DFT-PBEsol gives Gd₂Rh₃Al (space group R-3m) a total magnetic moment per atom of 2.3 μB per atom.
PET-OMat-S (machine-learned potential) gives Ir₂Co₃PtAl₂ (space group Pmmm) a bulk modulus B of 191 GPa.
r2SCAN+D3(BJ) gives InTeBr (space group C2/m) an average distance from the In site to its 6 nearest neighbors of 2.991 Å.
CAM-B3LYP predicts that CS₂ (space group Cmce) (biaxially strained by -1.6% in the (001) plane) has a calculated energy gap of 7.1 eV.
SCAN+rVV10 gives Ti6PtIn (space group Pm-3) (at 3 GPa) a calculated energy gap of 0.0 eV.
DFT-HSE06 gives AlIn₂GaP₃Sb (space group Pm) ((001) plane strained biaxially by +1.6%, remaining dimensions unchanged) a calculated energy gap of 1.0 eV.
SevenNet-0 (machine-learned potential) predicts that Ba₂LaBiO₆ (space group C2/m) has a bulk modulus B of 101 GPa.
PBEsol+DMFT predicts that Sc₂CoAs (space group Amm2) has a largest persistent d-electron local moment in the paramagnet of 0.275 Bohr magnetons, a highest instantaneous on-site magnetic moment of the d electrons of 1.445 Bohr magnetons and a quasiparticle mass enhancement of 1.352.